DFT results

Compound, Symmetry, Method, Result
CaPbLa2O6, R3, r²SCAN, mean net atomic charge of Ca from Bader analysis 1.57 e; mean net atomic charge of Pb from Bader analysis 2.08 e; mean net atomic charge of La from Bader analysis 2.14 e; mean net atomic charge of O from Bader analysis -1.32 e
PaCeO4, "I41/amd, #141", r²SCAN, mean net atomic charge of Ce from Bader analysis 2.21 e; mean net atomic charge of Pa from Bader analysis 2.93 e; mean net atomic charge of O from Bader analysis -1.29 e
lanthanum diselenide, "P4bm, #100", r²SCAN+rVV10, mean net atomic charge of La from Bader analysis 1.83 e; mean net atomic charge of Se from Bader analysis -0.92 e
TiCoCsSe3, "P21/m, #11", r²SCAN+rVV10, mean net atomic charge of Cs from Bader analysis 0.79 e; mean net atomic charge of Co from Bader analysis 0.49 e; mean net atomic charge of Ti from Bader analysis 1.69 e; mean net atomic charge of Se from Bader analysis -0.99 e
CoNi4Pt7, P-1, r²SCAN, mean net atomic charge of Co from Bader analysis 0.67 e; mean net atomic charge of Ni from Bader analysis 0.41 e; mean net atomic charge of Pt from Bader analysis -0.33 e
LaYCu3, Cmcm, r²SCAN, mean net atomic charge of La from Bader analysis 1.41 e; mean net atomic charge of Y from Bader analysis 1.51 e; mean net atomic charge of Cu from Bader analysis -0.98 e
TaIn2RbCl8, "P2/m, #10", r²SCAN+rVV10, mean net atomic charge of Rb from Bader analysis 0.88 e; mean net atomic charge of In from Bader analysis 0.85 e; mean net atomic charge of Ta from Bader analysis 2.55 e; mean net atomic charge of Cl from Bader analysis -0.64 e
Au4Ir3RhLa8, "R-3m, #166", r²SCAN, mean net atomic charge of La from Bader analysis 1.46 e; mean net atomic charge of Rh from Bader analysis -1.61 e; mean net atomic charge of Ir from Bader analysis -1.80 e; mean net atomic charge of Au from Bader analysis -1.18 e
AlGaCaSr, "Amm2, #38", r²SCAN, mean net atomic charge of Sr from Bader analysis 1.30 e; mean net atomic charge of Ca from Bader analysis 1.33 e; mean net atomic charge of Ga from Bader analysis -2.03 e; mean net atomic charge of Al from Bader analysis -0.60 e
SnSc5, "Cmmm, #65", r²SCAN, mean net atomic charge of Sn from Bader analysis -2.40 e
PtIrMoNb, "Pmmm, #47", r²SCAN, mean net atomic charge of Nb from Bader analysis 1.34 e; mean net atomic charge of Mo from Bader analysis 0.67 e; mean net atomic charge of Ir from Bader analysis -0.95 e; mean net atomic charge of Pt from Bader analysis -1.07 e
PaCsS3, "Pm-3m, #221", r²SCAN+rVV10, mean net atomic charge of Cs from Bader analysis 0.82 e; mean net atomic charge of Pa from Bader analysis 2.35 e; mean net atomic charge of S from Bader analysis -1.06 e
Al2Ir2NiZr3Mg, "Amm2, #38", r²SCAN, mean net atomic charge of Mg from Bader analysis 1.51 e; mean net atomic charge of Zr from Bader analysis 1.58 e; mean net atomic charge of Ni from Bader analysis -2.97 e; mean net atomic charge of Ir from Bader analysis -2.93 e; mean net atomic charge of Al from Bader analysis 1.29 e
ZnMnZr2, "P4/mmm, #123", r²SCAN, mean net atomic charge of Zr from Bader analysis 1.06 e; mean net atomic charge of Mn from Bader analysis -1.01 e; mean net atomic charge of Zn from Bader analysis -1.11 e
TiMg7H16, "Fm-3m, #225", r²SCAN, mean net atomic charge of Mg from Bader analysis 1.71 e; mean net atomic charge of Ti from Bader analysis 1.47 e; mean net atomic charge of H from Bader analysis -0.84 e
AuCuNa2Br6, "P1, #1", r²SCAN+rVV10, mean net atomic charge of Na from Bader analysis 0.88 e; mean net atomic charge of Cu from Bader analysis 0.68 e; mean net atomic charge of Au from Bader analysis 0.49 e; mean net atomic charge of Br from Bader analysis -0.49 e
C5H9Br3O2, "P21/m, #11", r²SCAN+rVV10, mean net atomic charge of C from Bader analysis 0.36 e; mean net atomic charge of H from Bader analysis 0.05 e; mean net atomic charge of O from Bader analysis -1.11 e; mean net atomic charge of Br from Bader analysis -0.02 e
In2SeS2, "I41md, #109", r²SCAN+rVV10, mean net atomic charge of In from Bader analysis 1.24 e; mean net atomic charge of Se from Bader analysis -0.73 e; mean net atomic charge of S from Bader analysis -0.88 e
SnZr5Sb2, "I4/mcm, #140", r²SCAN, mean net atomic charge of Zr from Bader analysis 0.97 e; mean net atomic charge of Sn from Bader analysis -1.45 e; mean net atomic charge of Sb from Bader analysis -1.71 e
Sc2La3Ge3, "P63/mcm, #193", r²SCAN, mean net atomic charge of La from Bader analysis 1.15 e; mean net atomic charge of Sc from Bader analysis 1.36 e; mean net atomic charge of Ge from Bader analysis -2.01 e
IrRuV2, "Cmcm, #63", r²SCAN, mean net atomic charge of V from Bader analysis 1.16 e; mean net atomic charge of Ru from Bader analysis -0.80 e; mean net atomic charge of Ir from Bader analysis -1.52 e
BiSr2NaO, "P4/mmm, #123", r²SCAN+rVV10, mean net atomic charge of Na from Bader analysis 0.82 e; mean net atomic charge of Sr from Bader analysis 1.40 e; mean net atomic charge of Bi from Bader analysis -2.05 e; mean net atomic charge of O from Bader analysis -1.57 e
TaBiBa2S6, "C2/m, #12", r²SCAN+rVV10, mean net atomic charge of Ba from Bader analysis 1.54 e; mean net atomic charge of Bi from Bader analysis 1.45 e; mean net atomic charge of Ta from Bader analysis 2.25 e; mean net atomic charge of S from Bader analysis -1.13 e
Ti4NbIn3, I4/mmm, r²SCAN, mean net atomic charge of Ti from Bader analysis 0.93 e; mean net atomic charge of Nb from Bader analysis -0.66 e; mean net atomic charge of In from Bader analysis -1.02 e
TaTi5, "Cm, #8", r²SCAN, mean net atomic charge of Ti from Bader analysis 0.31 e; mean net atomic charge of Ta from Bader analysis -1.54 e
Ca2Mg4Zn, R-3m, r²SCAN, mean net atomic charge of Ca from Bader analysis 1.22 e; mean net atomic charge of Mg from Bader analysis -0.15 e; mean net atomic charge of Zn from Bader analysis -1.86 e
Mn3Cu2O8, "C2, #5", r²SCAN+U, mean net atomic charge of Cu from Bader analysis 1.28 e; mean net atomic charge of Mn from Bader analysis 2.00 e; mean net atomic charge of O from Bader analysis -1.07 e
CuTl2NaTe2, "Ibam, #72", r²SCAN+rVV10, mean net atomic charge of Na from Bader analysis 0.82 e; mean net atomic charge of Tl from Bader analysis 0.37 e; mean net atomic charge of Cu from Bader analysis 0.21 e; mean net atomic charge of Te from Bader analysis -0.89 e
SnVNb14, "P4/mmm, #123", r²SCAN, mean net atomic charge of Nb from Bader analysis 0.05 e; mean net atomic charge of V from Bader analysis 0.29 e; mean net atomic charge of Sn from Bader analysis -0.96 e
V7Te12, "C2/m, #12", r²SCAN+rVV10, mean net atomic charge of V from Bader analysis 1.12 e; mean net atomic charge of Te from Bader analysis -0.65 e
Ga14Ca13, "C2/m, #12", r²SCAN, mean net atomic charge of Ca from Bader analysis 1.29 e; mean net atomic charge of Ga from Bader analysis -1.20 e
NiPbLi2O4, "Imma, #74", r²SCAN+U, mean net atomic charge of Li from Bader analysis 0.91 e; mean net atomic charge of Pb from Bader analysis 2.03 e; mean net atomic charge of Ni from Bader analysis 1.28 e; mean net atomic charge of O from Bader analysis -1.28 e